First-principles data

When Ti on Ni's site in NiSi2 [Fm-3m] is calculated with PBEsol (remark: not checked against measurements; the real crystal may never be dilute in its defects; only metastable, as the same atoms are lower as a pair), the formation energy relative to the most stable Ti site in the extreme Si-rich limit, where a native defect has zero formation energy is 0.50 eV.